Computed values

Compound  Case  Method  Remark  Result
single CuInP2S6-type layer of AgLaP2S6  row-alternating antipolar phase, in-plane cell taken from the polar form  DFT (PBEsol)  not checked against measurements  energy relative to the polar form 26.9 meV per 10-atom cell
the reactant complex of the gas-phase silylation CoCl2 + SiHCl3 → Co(SiCl3)Cl + HCl  quartet  ωB97X-D3(BJ)  -  H-Cl distance (bond that the reaction forms) 3.10 Å; H-Cl Mayer bond order (bond that the reaction forms) 0.00